Simulation summary

Within r²SCAN+rVV10 with HSE06 band edges, oxygen incorporated on the sulfur sublattice in bismuthinite (Bi$_{2}$S$_{3}$) (site 4c at 0.21 0.25 0.31) (remark: further charges may be stable) is found to have a transition level (0/4+) above E$_{v}$ of 0.55 eV and a transition level (0/4+) below E$_{c}$ of 1.44 eV.
A nitrogen substitutional neighboring a nitrogen substitutional in diamond (C) was studied in DFT (r2SCAN), where its donor level (0/+) above E$_{v}$ equals 0.86 eV.